First-principles data

Crystal  Symmetry  Case  Functional  Remark  Result
Al2O3-covered GaN(0001)  -  Al atom (bonded to 4 O at 1.81 to 1.95 Å and 1 N at 1.94 Å; 1.0 Å into the amorphous Al2O3 from the interface at the N face (000-1) of GaN) in a stack  HSE06 ΔSCF  atoms' shifts narrowly missed their lab check; one small model of the interface; the glass has partly ordered; the frozen core made Al's shifts 12% off in test molecules  Al 2p BE shift (reference: mean peak position inside the amorphous Al2O3 film) 0.01 eV
amorphous InGaZnO4 of low density (4.75 g/cm³)  -  Zn atom (bonded to 4 O at 1.91 to 1.99 Å), defect-free, quenched sample 6  r²SCAN  such values missed their lab check; a learned potential made the glass; the sign means little, as η is near 1  nuclear quadrupole coupling constant C_Q of ⁶⁷Zn 18.7 MHz; electric field gradient asymmetry parameter 0.95
amorphous oxide with a metal composition of In:Ga:Zn = 3:1:1  -  defects: none  r2SCAN with semicore states  such values missed their lab check, which had only other elements; a learned potential made the glass  ¹¹⁵In C_Q magnitude averaged over sites and over 4 quenched models 216 MHz; site-averaged absolute QCC (C_Q) of In-115, minimum among 4 quenched structures 202 MHz; mean absolute ¹¹⁵In quadrupolar coupling constant C_Q (maximum of 4 quenched samples) 226 MHz; scatter (1σ) of the mean size of the quadrupole coupling C_Q of ¹¹⁵In (over 4 quenched samples) 11 MHz
dissociation of adsorbed CH3CH(CH3)OH into adsorbed CH3CH(CH3)O and H on Rh(111)  -  -  r2SCAN+rVV10//rev-vdW-DF2  not checked against measurements; the slab's lower magnetic state isn't used  reaction energy E_rxn, non-interacting separate adsorbates -0.42 eV
aqueous cleavage of the Si-O bond of Si(OH)3-OSO2OH (a cluster model of SiO2 in sulfuric acid) by H3PO4  -  with 3 extra explicit water molecules and 1 M etchant, via an associative route other than the lowest route identified  PBE0-D3(BJ)/SMD//B3LYP-D4  this method missed its lab check  overall free-energy barrier ΔG‡ (25 °C, largest climb from the reactants or any earlier minimum) 47.1 kJ mol⁻¹
otherwise hydrogen-covered germanium (110) surface  -  reaction Si2H6(g) → Si2H5* + H* (dissociative adsorption) at two bonded surface atoms (bare Ge and bare Ge), 1.36 nm² supercell  RPBE//r2SCAN+rVV10  r2SCAN+rVV10 missed its lab check on barriers  activation energy from the adsorbed state 0.78 eV; ETS − E(separated reactants) 1.02 eV; reverse activation barrier Ea(rev) 1.69 eV; overall reaction barrier, maximum energy rise from any state to a subsequent state 1.02 eV
MoSe2 (2H polytype, P63/mmc) containing 5.0×10²⁰ Nb atoms per cm³ on 3.12% of its Mo lattice sites  -  layered bulk, periodic dopants (q = 0), undoped r2SCAN+rVV10 cell, w/o SOC  LAK on r2SCAN+rVV10 geometries  not checked against measurements; the sampled k-points may miss some valleys  depth of the Fermi level below the VBM (pristine host, same hole density, compensating jellium) 0.243 eV
the bcc Mo(110) / about 7 Å of melt-quenched MoO2 / bcc Mo(110) junction  -  the lowest in energy of 3 small samples, listed from the bottom up, close-packed rows parallel  PBEsol + Landauer transport  the same calculation in r2SCAN missed its lab check on sharp joins of pure metals; a learned potential made the glass; the film has reacted with the leads; its magnetic state is unsure  spin-up resistance-area product 12.7 fΩ m²; spin-down specific resistance 11.9 fΩ m²
the gas-phase dissociative electron attachment e⁻ + ReI4 → ReI3⁻ + I  -  -  r2SCAN-D4//ωB97X-D3(BJ)  not checked against measurements  0 K thermochemical threshold energy -0.33 eV
intermetallic CuAl2  I4/mcm, #140  Cu-site S  r²SCAN  not checked against measurements  formation energy relative to the most stable S site in the extreme Cu-rich limit, where a native defect has zero formation energy 1.67 eV; formation energy relative to the most stable S site in the extreme Al-rich limit, where a native defect has zero formation energy 0.51 eV; E_f − E_f,min for S sites at mid-range chemical potentials 1.00 eV
CH3CC adsorbed on Co/Si-terminated CoSi(100)  -  -  r2SCAN+rVV10//rev-vdW-DF2  the same calculation in rev-vdW-DF2 missed its lab check; the slab's lower magnetic state isn't used  ΔE_form (ref. CH4(g) and H2(g)) 3.84 eV
amorphous SiO2 with 4.1 OH per 100 Å² of surface  -  reaction O-H* + Hf(NO3)4 → O-Hf(NO3)3* + HNO3 at a full inhibitor layer of (dimethylamino)trimethylsilane (bound by SiMe3(NMe2) + H* → SiC3H9* + C2H7N; 2.8 per nm²), less one molecule per cell,, 10 Pa gas pressure, 1.45 nm² cell  transition-state theory on ωB97M-V//r2SCAN+rVV10  not checked against measurements; one patch of a glass that a learned potential made; the slab has a lower form; with estimated vibrations  kB T² d ln k/dT for the reaction from the adsorbed state at 250 °C 0.38 eV; log10(k/s⁻¹) from the adsorbed state at 250 °C 9.5; log10(k_−1/s⁻¹) for the reverse step at 250 °C 12.2; Arrhenius activation energy for desorption of the gaseous product at 250 °C 0.78 eV; log10 k_des (k_des in s⁻¹) for the gaseous product at 250 °C 10.5; decadic logarithm of the reaction probability per incident molecule at 250 °C -2.4
amorphous oxide with a metal composition of In:Ga:Zn = 1:2:1  -  Zn atom (bonded to 5 O at 1.96 to 2.27 Å), defect-free quenched configuration #3  r2SCAN with semicore states  such values missed their lab check; a learned potential made the glass; the sign means little, as η is near 1  nuclear quadrupole coupling constant C_Q of ⁶⁷Zn 16.4 MHz
Al  Fm-3m, #225  free-standing (111) nanofilm (thickness 2.99 nm), thickness 13 ML, temperature 300 K, current direction [1-21]  PBEsol on rescaled r2SCAN geometries  not checked against measurements  Sharvin conductance per unit width with EF shifted by -0.2 eV 48.9 G₀/nm; Sharvin conductance per unit width with EF shifted by -0.1 eV 46.4 G₀/nm; Sharvin conductance per unit width with EF shifted by +0.1 eV 47.9 G₀/nm; Sharvin conductance per unit width with EF shifted by +0.2 eV 50.1 G₀/nm
the reaction CH3* + O* → CH2* + OH* on Ru(0001)  -  -  harmonic transition-state theory on rev-vdW-DF2  this method missed its lab check on barriers  log10 of the forward rate constant in site⁻¹ s⁻¹ at 200 °C and unit coverages -1.6; log10 of the forward rate constant in site⁻¹ s⁻¹ at 300 °C and unit coverages 1.0; log10 of the forward rate constant in site⁻¹ s⁻¹ at 400 °C and unit coverages 2.8; base-10 logarithm of the per-site reverse rate constant in s⁻¹ at 300 °C and unit coverages 5.1
bare Ru(0001) versus dried amorphous SiO2, with strained, exposed Si and 1.4 free OH per nm²  -  initial uptake of tricarbonyl(trimethylenemethane)ruthenium with no inhibitor, precursor gas at 10 Pa  transition-state theory on optB88-vdW//r2SCAN+rVV10 (no better than guessing on published processes)  r2SCAN+rVV10 missed its lab check on sticking probabilities; first steps on ideal surfaces, not a film's selectivity; one patch of a glass that a learned potential made; the limits are for a further step that takes 1 s or no time; the slab has a lower form; this approach missed its lab check on selectivity; uptake on Ru(0001) may be too high; uptake on dried SiO2 is rough  lower limit of log10 of the uptake rate on Ru(0001) over that on dried SiO2 (150 °C) 5.1; lower limit of log10 of the uptake rate on Ru(0001) over that on dried SiO2 (250 °C) 5.1; lower limit of log10 of the uptake rate on Ru(0001) over that on dried SiO2 (350 °C) 5.0; upper limit of log10 of the uptake rate on Ru(0001) over that on dried SiO2 (150 °C) 6.6; upper limit of log10 of the uptake rate on Ru(0001) over that on dried SiO2 (250 °C) 8.7; upper limit of log10 of the uptake rate on Ru(0001) over that on dried SiO2 (350 °C) 10.1
scandium-doped wurtzite GaN (66.7% of cation sites)  -  0 GPa, Sc32Ga16N48 quasirandom supercell, single configuration  r²SCAN  not checked against measurements  basal-plane static dielectric constant at fixed strain 12.09; ε33^S (static) 35.15
gaseous Ti(NEtMe)3  -  name: tris(ethylmethylamido)titanium  ωB97M-V//ωB97X-D3(BJ)  -  energy of the rearranged cation relative to the cation at the neutral geometry -0.64 eV
intermetallic La6Pd13Zn4  Im-3m, #229  -  r²SCAN  -  a-axis length 9.713 Å
polar orthorhombic (Pca21) ZrO2 with Al on 6.25% of the cation sites and compensating vacancies on 1.56% of the O sites  -  clamped to the polar phase's (111) plane at +2% biaxial strain, in its own lowest orientation, one quasi-random Zr30Al2O63 cell  HSE06 on r2SCAN+rVV10 geometries  not checked against measurements; the polar phase is strongly distorted; the best-oriented polar phase is strongly distorted  energy above the polar Pca2_1 film 0.0 meV per formula unit
indium zinc oxide (amorphous, 1 In per 3 Zn)  -  H atom (neighbours Zn at 1.69 Å (which has 3 O), Zn at 1.70 Å (3 O), In at 2.44 Å (5 O); nearest O at 2.94 and 3.05 Å) at an O vacancy holding two H (charge +2; as one H on metal and a hydroxyl; the missing O was bonded to 1 In and 3 Zn; nearest metals Zn at 1.9 Å, Zn at 1.9 Å, In at 2.4 Å, Zn at 2.5 Å and Zn at 3.0 Å)  r²SCAN  such values missed their lab check, which had only other elements; a learned potential made the glass; the sign means little, as η is near 1  ²H C_Q -0.043 MHz; electric field gradient asymmetry parameter 0.96
an As dangling bond (backed by one Al, one Ga and one In) near the interface of Al2O3 on As-terminated In0.5Ga0.5As(001)  -  1.1 Å into the In0.5Ga0.5As from interface 1, the upper As-terminated (001) face of In0.5Ga0.5As against Al2O3, total charge 0, reaction: As-H → bare As + H on a nearby anion  r2SCAN + harmonic transition-state theory  one path at one site in one model; only H's modes are counted; no tunnelling; not checked against measurements  ratio of forward rate constants for H and D, kf(H)/kf(D), at 125 °C 2.2; ratio of forward rate constants for H and D, kf(H)/kf(D), at 400 °C 1.7
amorphous HfO2 with 6.7 OH per 100 Å² of surface  -  reaction HfCl4 → HfCl3* + Cl* at a full inhibitor layer of trimethoxy(propyl)silane (bound by Si(nPr)(OMe)3 + H* → SiC5H13O2* + CH4O; 2.5 per nm²), 10 Pa gas pressure, 1.19 nm² cell  transition-state theory on HSE06-D3(BJ)//r2SCAN+rVV10  not checked against measurements; from a constrained structure, not a true saddle; in the adsorbed product the ligand only bridges to the surface; one patch of a glass that a learned potential made; the product can fall back, so it assumes a further step that takes 1 s; the top may be a constrained point on the way into the layer; with estimated vibrations  base-10 logarithm of the per-site net rate in s⁻¹ at 150 °C, assuming no competing reactions 2.1; base-10 logarithm of the per-site net rate in s⁻¹ at 250 °C, assuming no competing reactions -0.9; base-10 logarithm of the per-site net rate in s⁻¹ at 350 °C, assuming no competing reactions -2.9
bare Mo(110) surface  -  reaction MoCl5 → MoCl4* + Cl* at a full inhibitor layer of 1-octanethiol (bound by OctSH → C8H17S* + ½ H2; 5.9 per nm²), 10 Pa gas pressure, 1.54 nm² cell  transition-state theory on optB88-vdW//r2SCAN+rVV10  not checked against measurements; from a constrained structure, not a true saddle; the adsorbed precursor is ionized, so this holds only at about one per cell; the final products' energy is unknown; the top may be a constrained point on the way into the layer; with estimated vibrations  base-10 logarithm of the per-site net rate in s⁻¹ at 250 °C, assuming no competing reactions -27.8; base-10 logarithm of the per-site net rate in s⁻¹ at 400 °C, assuming no competing reactions -21.8; base-10 logarithm of the per-site net rate in s⁻¹ at 550 °C, assuming no competing reactions -18.0
the aqueous conversion of [AlCl(OH)(H2O)4]⁺ (octahedral, singlet) to [AlCl(OH)(H2O)3]⁺ (trigonal bipyramidal, singlet)  -  balanced by liquid water  r2SCAN-D4/SMD//B3LYP-D4 with no outer waters  not checked against measurements  ΔG°(25 °C) 12.7 kJ mol⁻¹
a shorted capacitor of tetragonal (P4mm) BaTiO3 (001) between Rh(001) electrodes  -  17 cation planes thick, ending in BaO, fcc Rh strained to fit the film, abrupt single-domain model  HSE06 band edges on the r2SCAN+rVV10 line-up  this method missed its lab check  electron barrier height for polarization directed away from the interface 0.75 eV; n-type Schottky barrier with polarisation pointing towards the interface 1.13 eV; hole barrier Φh at the interface with negative bound polarization charge 2.59 eV; hole SBH at the interface on the head side of the polarization vector 2.21 eV
pristine Cu(111)  -  C atom (bonded to H, C and N; 3.0 Å above the adsorbate-free surface's top heavy atom) of intact adsorbed imidazole, surface coverage 1.14 nm⁻²  r2SCAN on r2SCAN+rVV10 geometries  the hole is probably overscreened in this small cell  final-state Bader charge of C, including the core-hole charge -0.80 e; extra electrons in the adsorbate's Bader volumes with the core hole relative to the ground state (overestimate of charge transfer) 0.61
gas-phase reaction MgCl(OH) → MgCl + OH  -  -  PBE0-D3(BJ)  not checked against measurements  bond dissociation enthalpy, ΔH_298 426.3 kJ mol⁻¹; reaction entropy at 298 K and 1 bar 130 J/(mol K)
gaseous SiMe2(NEt2)  -  name: (diethylamido)dimethylsilicon  ωB97M-V without VV10//ωB97X-D3(BJ)  -  dipole moment 1.10 D
Ir(111)-(2×2)-O (θ = 1/4, fcc sites)  -  O atom (bonded to C; accepting an H bond from O) of intact adsorbed acetylacetone (enol), surface coverage 0.98 nm⁻²  PBEsol ΔSCF on r2SCAN+rVV10 geometries  its lab check passed, but had no case like this; a bond of the surface opens  O 1s BE (vs. EF, one-point calibration to experiment) 530.66 eV
gas-phase dissociative electron attachment e⁻ + EtSH → CH3CH2S + H⁻  -  parent molecule: ethanethiol  r2SCAN-D4//ωB97X-D3(BJ)  not checked against measurements  0 K thermochemical threshold energy 2.88 eV
SiH2 on clean W(110)  -  0.88 intact molecules per nm²  r2SCAN+rVV10  at best metastable, as a reacted form is lower in r2SCAN+rVV10  minimum Si-W distance between adsorbate Si and surface W 2.46 Å; minimum H-W distance between adsorbate H and surface W 1.81 Å; largest Δd(Si-H) on adsorption 0.211 Å